Calculated properties

Task: estimate the PBEsol result for CdSnSeTe in R3m.
Answer: harmonic mean of the directional hole effective masses 0.311 m₀

Task: estimate the mBJ result for Li2ClI in I-42d (-3% biaxial strain in the (001) plane).
Answer: theoretical band-gap energy 6.37 eV

Q: What does r2SCAN give for inverse spinel zinc orthostannate in Imma?
A: The theoretical direct gap E<sub>g</sub>,dir is 1.585 eV.

Q: What does PBEsol give for BaSrCdCl<sub>6</sub> in Imm2?
A: The theoretical direct gap E<sub>g</sub>,dir is 2.978 eV.